RPBE + harmonic transition-state theory on rescaled rev-vdW-DF2 geometries and vibrations predicts that outward hopping of F atoms at the stepped (211) facet of Rh (4 F adatoms per cell (5.6 nm⁻²), the most weakly bound one resurfacing from its preferred site at most 2.15 Å deep to its preferred surface site while the rest remain adsorbed) (remark: not checked against measurements; metastable, as a structure with a displaced host atom lies lower; the saddle leads to a state with a displaced host atom; almost no barrier, so only a formal rate) has a log10 of the rate coefficient in 1/s at 200 °C of 13.0, a log10 of the rate coefficient in 1/s at 300 °C of 13.1 and a log10 of the rate coefficient in 1/s at 400 °C of 13.1. RPBE + harmonic transition-state theory on rescaled rev-vdW-DF2 geometries and vibrations predicts that H diffusion away from the bulk at the Si-terminated ZrSi2(021) surface (axes c < a < b, 1.6 H atoms/nm², from its most stable site up to 2.58 Å deep to that on the surface, no tunneling) (remark: not checked against measurements; almost no barrier, so only a formal rate) has a log10 of the rate coefficient in 1/s at 200 °C of 12.9, a log10 of the rate coefficient in 1/s at 300 °C of 12.9 and a log10 of the rate coefficient in 1/s at 400 °C of 12.9. BEEF-vdW + harmonic transition-state theory on rescaled rev-vdW-DF2 geometries and vibrations gives inward diffusive transport of fluorine at the stepped (211)-oriented Ir surface (initial state: most stable subsurface site down to 2.15 Å, final state: most stable site 2.15–4.3 Å deep, moving atom: the most weakly adsorbed of 7 F per cell (9.6 nm⁻²), others remain adsorbed) (remark: not checked against measurements; metastable, as a structure with a displaced host atom lies over 1 eV lower; a lower minimum on the outer side makes the barrier from there higher; the saddle leads to a state with a displaced host atom) a log10 of the rate coefficient in 1/s at 200 °C of 5.5, a log10 of the rate coefficient in 1/s at 300 °C of 6.8 and a log10 of the rate coefficient in 1/s at 400 °C of 7.8.